Calculated properties

Compound & Symmetry & Case & Functional & Remark & Result \\
\hline
K$_5$CuO$_4$ & C2/m & - & r²SCAN-L & doubtful & hole effective mass (harmonic mean over directions) 4.005 m0 \\
1T-vanadium diselenide & - & +1.6% isotropic strain within the (0001) plane & r²SCAN+D3(BJ) & - & volume 20.5 Å³/atom \\
Rb$_2$AuI & Cmcm & - & CAM-B3LYP & without LO-TO splitting & maximum zone-center phonon frequency (no LO-TO splitting) 85 cm-1 \\
Zr$_3$Se$_2$S & R32 & - & r2SCAN meta-GGA & - & highest Γ-point phonon frequency of the simulation cell 298.4 cm-1; ZrS–ZrSe mixing energy (P$\bar{6}$m2 endmembers as reference) 19.06 meV per atom \\